DFT results

- monoclinic Zr₆MoAg (100) surface in C2/m, 7.0 Å slab: DFT-LDA (remark: doubtful: it includes the strain energy of another functional's geometry) surface energy 1.85 J/m²
- orthorhombic MgVO₃ (010) surface in Cmcm, 10.1 Å slab: HSE06 hybrid DFT mean distance to the nearest neighbour 1.807 Å, distance between the film's outermost nuclei 9.668 Å, shortest distance between two atoms 1.576 Å
- monoclinic In₂Al₃P₄Sb (010) surface in Cm, 4.1 Å slab: HISS calculated band gap 2.85 eV
- ScGaAlInN4 in Pm: RPA@r²SCAN energy of formation -0.91 eV per atom
- monoclinic Hf₃SnS₈ in P2/m, nanosheet, 2 ML: HLE16 mean electron mass 0.42 electron masses
- ZrSn2S6 in P-31m, As substituting for S, 1 in 18: HSE06+D3(BJ) calculated widest gap near the Fermi level 0.988 eV, calculated gap between filled and empty levels 0.988 eV, net spin moment of the cell 1 μB, largest spin moment on one atom 0.477 μB
- Bi₂Sb₄S₄Te₅, nanosheet: GGA-PBEsol ionization potential 5.16 eV
- monoclinic Sb₂WO₆ in C2/m: GGA-PBEsol hole mass (harmonic mean over directions) 2.563 m_e
- Ca3Cu7Ga2 in C2/m, neutral Cu-on-Ga antisite, 36-atom cell, from the pure elements: r2SCAN meta-GGA defect formation energy 0.54 eV
- orthorhombic V₅Cr (100) surface in Cmmm, 6.2 Å slab: HSE06 hybrid DFT calculated band gap 0.00 eV
- cubic IrPt₃ in Pm-3m, Rh(Ir), 1 out of 8: SevenNet-l3i5 (machine-learned potential) substitution energy -0.46 eV
- orthorhombic ScZr₂Fe in Pnma: HSE03 density of states within about 0.4 eV of the Fermi level 0.868 states/eV per atom
- hexagonal TaCrB₄ (11-20) surface in P6/mmm, 7.6 Å slab: HSE06 hybrid DFT (remark: doubtful: the result may owe much to the strain of another method's geometry) net moment 0.29 μB per atom
- Nb2WMo4 in R3m: HSE06 hybrid DFT density of states within about 0.4 eV of the Fermi level 0.399 states/eV per atom
- Ba2Al in P-62m: GGA-PBEsol density of states within about 0.2 eV of the Fermi level 1.173 states/eV per atom
- tetragonal Ca₂Pt₃InGa₄ in P-4m2, neutral Ca(Ga) (site 2 of 3), periodic cell with 30 atoms: r2SCAN meta-GGA mean outward shift of the defect site's first shell of neighbours 0.192 Å, largest shift of a host atom 0.203 Å
- tetragonal Ag₂InBSe₄ in I-4: GGA-PBEsol mean electron mass 0.07 electron masses
- tetragonal SrPdAl₃ in I4mm: r2SCAN meta-GGA energy of formation -0.56 eV per atom
- tetragonal V₂Ru₃ in I4/mmm, Zr(V), 1 out of 10: r2SCAN meta-GGA substitution energy 0.21 eV
- MgScGaS4 in Imma, Te substituting for S (next to 1 Ga, 1 Mg and 2 Sc), 1 in 16: optB88-vdW calculated gap between filled and empty levels 0.023 eV
- hexagonal SrLaIn (10-10) surface in P6₃/mmc, 9.7 Å slab: GGA-PBEsol surface energy 1.06 J/m²
- zincblende zinc sulfide, Re(Zn), with 6.25% rhenium: WC net spin moment of the cell 0.926 μB, largest spin moment on one atom 0.454 μB
- LuLaO2 in R-3m: SevenNet-l3i5 (machine-learned potential) (remark: without LO-TO splitting) top optical phonon 498 cm⁻¹
- TiV2N in P4/nmm, (100) surface, 9.0 Å film: r2SCAN meta-GGA density of states within about 0.2 eV of the Fermi level 0.845 states/eV per atom